Calculated properties

crystal, space group, case, theory, remark, E_form [eV]
Ag₂Al₅, "R-3m, No. 166", "neutral point defect V_Al (site 2 of 3), 28-atom cell, Ag-rich", DFT (r2SCAN), doubtful: it includes the strain energy of another functional's geometry, 0.74
BiSbSeTe2, -, "neutral Te vacancy (site 4 of 4) in a sheet, 20-atom cell, from the pure elements", r2SCAN+D3(BJ), doubtful: it includes the strain energy of another functional's geometry, 1.38
In₃GaTe₂Se₂, "P3m1, No. 156", "neutral point defect V_In (site 3 of 3), 32-atom cell, from the pure elements", MACE-MPA-0+D3(BJ) (machine-learned potential), -, 1.97
NaLi3S2, Fd-3m, "neutral F interstitial, 24-atom cell, from the pure elements", SevenNet-0 (machine-learned potential), -, -2.40
NbMn₂Al, "Fm-3m, No. 225", "neutral point defect Mn_Al, 32-atom cell, from the pure elements", DFT (PBE), doubtful, 1.37
KAu₄Sn₂, "I4/mcm, No. 140", "neutral point defect V_Sn, 28-atom cell, from the pure elements", PET-MAD-S 1.6 (machine-learned potential), -, 1.30
TaNbCN, "R3m, No. 160", "neutral point defect V_C, 28-atom cell, from the pure elements", MACE-MPA-0 (machine-learned potential), -, 0.68
Nb₂AsP, "Imm2, No. 44", "neutral point defect Cuᵢ, 36-atom cell, from the pure elements", DFT (PBE), -, 1.72
AgCd2AlTe4, Pmm2, "neutral Al interstitial, 32-atom cell, from the pure elements", DFT (r2SCAN), -, 1.91
Y₁₀Ge₃Si₃, "P-62m, No. 189", "neutral point defect V_Y (next to 3 Ge), 32-atom cell, from the pure elements", PET-MAD-S 1.6 (machine-learned potential), -, 2.69
Sn3Ge5, P3m1, "neutral Sn vacancy (next to 3 Ge and 1 Sn), 32-atom cell, Sn-rich", DFT (PBEsol), doubtful: it includes the strain energy of another functional's geometry, 0.94
B₆P, "R-3m, No. 166", "neutral point defect V_B (next to 5 B and 1 P), 28-atom cell, P-rich", MACE-MPA-0 (machine-learned potential), -, 2.14
Mg2ZnS3, Immm, "neutral Zn-on-S antisite (site 2 of 2), 30-atom cell, from the pure elements", DFT (PBE), -, 4.49
TiPt₈, "I4/mmm, No. 139", "neutral point defect V_Pt (next to 11 Pt and 1 Ti), 27-atom cell, Pt-rich", DFT (r2SCAN), doubtful: it includes the strain energy of another functional's geometry, 1.57
InGa₄Sb₅, "Cm, No. 8", "neutral point defect Hᵢ, 30-atom cell, from the pure elements", PBE+D3(BJ), doubtful: it includes the strain energy of another functional's geometry, 1.36
PtSeTe, "P3m1, No. 156", "neutral point defect V_Se, 27-atom cell, from the pure elements", DFT (PBEsol), doubtful: it relaxed to a cell whose proportions differ from the given one's by over 8%, 1.96
Ga₃AlP₄, "Pmm2, No. 25", "neutral point defect V_Ga (site 2 of 2), 32-atom cell, from the pure elements", PET-OMat-S (machine-learned potential), -, 4.46
NbWO₄, "P-6m2, No. 187", "neutral point defect V_O (next to 3 Nb), 24-atom cell, from the pure elements", PBE+D3(BJ), -, 4.51
chalcopyrite AgGaS₂, "I-42d, No. 122", "neutral point defect V_Ag, 32-atom cell, from the pure elements", LAK, doubtful: it includes the strain energy of another functional's geometry, 1.42
GeSb₂Te₄, "R-3m, No. 166", "neutral point defect V_Sb, 28-atom cell, from the pure elements", MACE-MPA-0 (machine-learned potential), -, 0.38
SnBiSbSe₄, "R3m, No. 160", "neutral point defect V_Sn, 28-atom cell, from the pure elements", DFT (LDA), -, 1.84
GaInN₂, "P3m1, No. 156", "neutral point defect Inᵢ, 36-atom cell, from the pure elements", MACE-MPA-0+D3(BJ) (machine-learned potential), -, 6.03
K₃TaSb₂O₉, "P-3m1, No. 164", "neutral point defect V_O (next to 2 Sb), 30-atom cell, from the pure elements", DFT (PBEsol), doubtful: it includes the strain energy of another functional's geometry, 3.24
Pb₇S₆Se, "C2/m, No. 12", "neutral point defect V_S (site 2 of 3), 28-atom cell, from the pure elements", DFT (PBE), -, 2.10
Ti₂CN, "R-3m, No. 166", "neutral point defect V_Ti, 28-atom cell, from the pure elements", rSCAN, doubtful: it includes the strain energy of another functional's geometry, 5.81
AgAl₃, "Cmmm, No. 65", "neutral point defect Al_Ag, 32-atom cell, Ag-rich", revPBE+D3(BJ), doubtful: it includes the strain energy of another functional's geometry, 0.02
Sr₂RuNbO₆, "I4/m, No. 87", "neutral point defect Nb_Sr, 30-atom cell, from the pure elements", SevenNet-0 (machine-learned potential), -, 3.26
Hf₂TaNbN₄, "P3m1, No. 156", "neutral point defect Ta_Nb, 32-atom cell, from the pure elements", DFT (r2SCAN), -, 0.16
PdAu3, I4/mmm, "neutral O interstitial, 32-atom cell, Au-rich", DFT (r2SCAN), doubtful: it includes the strain energy of another functional's geometry, 2.35
TiVCu₃In₃, "P4mm, No. 99", "neutral point defect v_Ti, 32-atom cell, from the pure elements", SCAN, doubtful: it includes the strain energy of another functional's geometry, 0.65
Al4SnO8, C2/m, "neutral Al vacancy (4-fold site), 26-atom cell, from the pure elements", DFT (r2SCAN), doubtful: it includes the strain energy of another functional's geometry, 13.03
AuCdSb, "F-43m, No. 216", "neutral point defect V_Sb, 24-atom cell, from the pure elements", DFT (PBEsol), -, 1.04